First-principles data

At the r2SCAN level, near-interface H interstitial in the o-Hf₀.₅Zr₀.₅O₂(100)/a-Al₂O₃ stack (0.1 Å into the amorphous Al2O3 from interface 1, bonded to 1 O at charge +1, bonded to 2 Al at charge -1) (remark: one site in one model; shallow levels aren't counted; its depth differs with its charge) shows a thermodynamically stable charge state at EF = E_VBM of orthorhombic Hf₀.₅Zr₀.₅O₂ of 1 e and a stable charge q for EF at the CBM of orthorhombic Hf₀.₅Zr₀.₅O₂ of -1 e.
At the r2SCAN level, V_O near the orthorhombic Hf₀.₅Zr₀.₅O₂(100)/amorphous SiO₂ interface (0.6 Å into the amorphous SiO2 from interface 1) (remark: one site in one model; shallow levels aren't counted; includes a wider rearrangement of the stack) shows a thermodynamically stable charge state at EF = E_VBM of orthorhombic Hf₀.₅Zr₀.₅O₂ of 2 e and a stable charge q for EF at the CBM of orthorhombic Hf₀.₅Zr₀.₅O₂ of 0.00 e.